With r2SCAN+U, we obtain for rhombohedral Fr2KV3F12 [R-3] a magnetic moment per atom of 0.33 μB/atom. Calculations on tetragonal Rb2InCrI6 [I4/m] with r2SCAN+U+rVV10 yield a magnetic moment per atom of 0.00 μB/atom. Calculations on monoclinic CuNiS4 [C2/c] with r2SCAN+rVV10 yield a magnetic moment per atom of 0.14 μB/atom. Calculations on monoclinic Li4MnSiO6 [C2] with r2SCAN+U yield a magnetic moment per atom of 0.00 μB/atom. Calculations on cubic Cs4NaPu3Br12 [Im-3m] with r2SCAN+rVV10 yield a magnetic moment per atom of 0.85 μB/atom. Calculations on monoclinic CaCu2V2O8 [P21/c] with r2SCAN+U yield a magnetic moment per atom of 0.00 μB/atom. Calculations on hexagonal Ti6AgSn [P-6m2] with r2SCAN yield a magnetic moment per atom of 0.00 μB/atom. Calculations on Hf6Zr2Mn [P-62m] with r2SCAN yield a magnetic moment per atom of 0.00 μB/atom. With r2SCAN, we obtain for tetragonal MnAu2 [I4/mmm] a magnetic moment per atom of 1.40 μB/atom. When MnAu2 (I4/mmm) is measured, the saturation moment per atom is 1.13 μB (tetragonal, in a saturating field, field-induced ferromagnetic state, fields up to 300 kOe, pulsed-field magnetization). Calculations on tetragonal La2Co4Ge3P [P4mm] with r2SCAN yield a magnetic moment per atom of 0.34 μB/atom. Calculations on monoclinic ZnVO3 [C2/c] with r2SCAN+U yield a magnetic moment per atom of 0.20 μB/atom. Calculations on Mo2Mn4Ga3C3 [C2/c] with r2SCAN yield a magnetic moment per atom of 0.96 μB/atom. Calculations on monoclinic Rb2NpSnSe4 [P2/m] with r2SCAN+rVV10 yield a magnetic moment per atom of 0.00 μB/atom. Calculations on tetragonal Sc4PtIn3 [P4/mmm] with r2SCAN yield a magnetic moment per atom of 0.00 μB/atom. With r2SCAN+U, we obtain for ZrV2O6 [Cm] a magnetic moment per atom of 0.00 μB/atom. With r2SCAN, we obtain for monoclinic NiInZrSe3 [P21/m] a magnetic moment per atom of 0.00 μB/atom.